Calculated properties

Sc5Al in P-62m by DFT (r2SCAN) => calculated energy gap 0.00 eV